First-principles data

Within r2SCAN on HSE06 geometries, Hf on Al's site in wurtzite AlN in P63mc (charge -1, spin 1, about Cs symmetry, nucleus: Al with 4 N at 1.90 to 1.94 Å, 2.9 Å from the atom with the most spin, mean of 2 alike) (remark: the ground state is unsure; the isotropic part lacks core polarization) is found to have an isotropic ²⁷Al hyperfine coupling a of 9.68 MHz and an axial ²⁷Al hyperfine coupling b (A∥ = a + 2b) of 4.91 MHz. Within DD-PBE0 on HSE06 geometries, the Hf_Al-Zr_Al associate in corundum (Al2O3) (charge -1, spin 1/2, about C1 symmetry, nucleus: Al with 6 O at 1.82 to 1.99 Å, 3.23 Å from the atom with the most spin) (remark: the isotropic part lacks core polarization) is found to have an isotropic ²⁷Al hyperfine coupling a of 17.1 MHz and an axial ²⁷Al hyperfine coupling b (A∥ = a + 2b) of 0.42 MHz.